Computed values

Hg6S5Se3TeZn3 (space group P1), middle pair; Stillinger-Weber (force field); interaction energy of the pair (negative for attraction): 0.021 eV